Calculated properties

Formula, Case, Functional, Remark, Result
N₂/C54-TiSi₂(001) adsorption system with a bare substrate, associative (non-dissociative) adsorption at 0.64 nm⁻², RPBE, "may include a relaxation of the slab itself; the thin slab distorts; the surface is metastable, as it has a lower form; a bond of the surface opens", shortest bond length between an N atom of the adsorbate and an Ti atom of the surface 2.07 Å
Ta(NtBu)(NEt2)3 adsorbed on bare TiN(100), associative (non-dissociative) adsorption at 0.56 nm⁻², vdW-DF2, -, shortest bond length between an N atom of the adsorbate and an Ti atom of the surface 2.51 Å
N₂H₄ on hydroxylated anatase TiO₂(001) with 4.7 terminal OH per nm², associative (non-dissociative) adsorption at 0.78 nm⁻², r²SCAN+rVV10, the real surface's reconstruction is left out, "shortest bond length between an N atom of the adsorbate and an Ti atom of the surface 2.39 Å; largest Δd(N-N) on adsorption -0.007 Å; largest N-H bond length change, adsorbed minus free molecule 0.005 Å"
"surface-bound NH₃ on (210)-oriented TiSi (silicon termination, axial lengths b < c < a)", -, rev-vdW-DF2, -, closest N(ads)–Ti(surf) contact 2.26 Å; N–H bond length in the adsorbate 1.02 Å
adsorbed NH₂ on bare Ti(0001), associative (non-dissociative) adsorption at 0.84 nm⁻², vdW-DF2, "at best metastable, as a reacted form is lower in r2SCAN+rVV10", shortest bond length between an N atom of the adsorbate and an Ti atom of the surface 2.20 Å